We ran transition-state theory on HSE06-D3(BJ)//r²SCAN+rVV10 on the reaction O-H* + O-Ni(iPr-amd)* → (O)2Ni* + HiPr-amd (later ligand exchange; following O-H* + Ni(iPr-amd)2 → O-Ni(iPr-amd)* + HiPr-amd; the grafted Ni is bonded to one O of the surface; iPr-amd = N,N'-diisopropylacetamidinato) on amorphous SiO$_2$ surface bearing 4.1 OH groups per nm² (1.45 nm² surface cell) (remark: r2SCAN+rVV10 missed its lab check on barriers; may be largely strain; one patch of a glass that a learned potential made; the products lie above the transition state) and found that its log10 of the rate constant of crossing the barrier in s⁻¹ (100 °C) is 11.1, its log10 of the rate constant of crossing the barrier in s⁻¹ (200 °C) is 11.5, its log10 of the rate constant of crossing the barrier in s⁻¹ (300 °C) is 11.7 and its log10 of the rate constant of crossing the barrier in s⁻¹ (400 °C) is 11.8.